{"compound": "Nd2Ni3As4", "space_group": "C222", "method": "a learned potential, quasi-harmonic to first order, on a structure that the potential relaxed and DFT didn't", "mean linear thermal expansion at 300 K by a learned potential [10⁻⁶/K]": 12.4, "mean linear thermal expansion from 300 to 1000 K by a learned potential [10⁻⁶/K]": 12.9, "mean Grüneisen parameter at 300 K by a learned potential": 1.89, "thermal pressure coefficient at 300 K by a learned potential [MPa/K]": 4.21, "thermal expansion along a at 300 K by a learned potential [10⁻⁶/K]": 14.4, "thermal expansion along b at 300 K by a learned potential [10⁻⁶/K]": 8.8}
{"compound": "NiP3", "space_group": "Im-3", "method": "a learned potential, quasi-harmonic to first order, on a structure that the potential relaxed and DFT didn't", "mean linear thermal expansion at 300 K by a learned potential [10⁻⁶/K]": 7.1, "mean linear thermal expansion from 300 to 1000 K by a learned potential [10⁻⁶/K]": 8.1, "mean Grüneisen parameter at 300 K by a learned potential": 1.12, "thermal pressure coefficient at 300 K by a learned potential [MPa/K]": 2.64, "thermal expansion along a at 300 K by a learned potential [10⁻⁶/K]": 7.1, "thermal expansion along b at 300 K by a learned potential [10⁻⁶/K]": 7.1}